CH3CCHC(CH3)O* + O* -> CH3CCHC(CH2)O* + OH* on Mo (110) was studied in harmonic transition-state theory on rev-vdW-DF2 (remark: this method missed its lab check on barriers), where its log10 of the forward rate constant in site⁻¹ s⁻¹ at 200 °C and unit coverages equals -0.9, its log10 of the forward rate constant in site⁻¹ s⁻¹ at 300 °C and unit coverages equals 1.5, its log10 of the forward rate constant in site⁻¹ s⁻¹ at 400 °C and unit coverages equals 3.2 and its log10 of the reverse rate constant in s⁻¹ at 300 °C, per site at unit coverages equals 6.7.

Within HSE06 on r2SCAN geometries, an O atom (bonded to 1 In and 2 Ga at 1.82 to 2.16 Å) in amorphous InGaZnO4 (defect-free, quenched sample 7) (remark: such values missed their lab check; a learned potential made the glass) is found to have an electric quadrupole coupling constant C_Q of the O-17 nucleus of 5.44 MHz.

the gas-phase reaction CH3CH2C(O)CHCHCCH → CHCCHCHCO + C2H5 was studied in ωB97M-V//PBE0-D3(BJ), where its heat of reaction, ΔH, at 298 K equals 314.3 kJ/mol.

P adatom on a freestanding 2H-MoS2 monolayer was studied in rev-vdW-DF2 (remark: the same atoms are lower as another defect; not checked against measurements), where its binding energy of the free neutral atom to the sheet (positive if bound) equals 0.93 eV.